Calculated properties

non-crystalline InGaZnO4, O atom (bonded to 1 In, 1 Ga and 1 Zn; 3.26 Å from the defect) at an O vacancy (charge +2; the missing O was bonded to 2 In, 1 Ga and 1 Zn; nearest metals Ga at 2.1 Å, In at 2.4 Å, Zn at 2.6 Å, In at 2.8 Å and Zn at 3.2 Å) by r2SCAN (remark: such values missed their lab check; a learned potential made the glass; includes a lasting rearrangement of the glass) -> quadrupole coupling C_Q of ¹⁷O 5.48 MHz, field-gradient asymmetry η 0.45